Calculated properties

PBEsol on HSE06 geometries run on amorphous La2O3 on an amorphous HfO2 substrate, model's only Hf atom bonded to five O in the amorphous HfO2 in a stack (remark: atoms' shifts narrowly missed their lab check; one small model of the interface; the frozen core made Hf's shifts 21% too large in test molecules) finished: hafnium 4f core-level binding-energy shift (initial state) from the average over the amorphous HfO2 interior = -0.42 eV